Computed values

r2SCAN+rVV10 gives an O atom (in CO; bonded to C; O-C 1.14 Å) of the adsorbed product of the step Co(C5H5)(CO)* → Co(C5H5)* + CO* (earlier: CoCp(CO)2 dissociates at its bond to CO) on adsorbate-free Al (111) facet (coverage 0.91 per nm²) (remark: the product may have lower forms) a height z (z = 0 at the top heavy atom of the adsorbate-free surface) of 3.2 Å.
r2SCAN+rVV10 predicts that an F atom (bonded to Pt of the surface; F-surface Pt 1.95 Å) of reacted ClF3 (split into ClF (on Pt) and 2 × F (on Pt)) on adsorbate-free Pt (111) facet (coverage 0.94 per nm²) (remark: other products may be lower) has a height z (z = 0 at the top heavy atom of the adsorbate-free surface) of 2.0 Å.
r2SCAN+rVV10 predicts that an F atom (bonded to Si; F-Si 1.64 Å) of intact adsorbed SiF4 on hydroxylated m-HfO2(001) slab with 7.6 bridge-bonded OH per nm² of surface (coverage 0.95 per nm²) has a height z (z = 0 at the top heavy atom of the adsorbate-free surface) of 1.7 Å.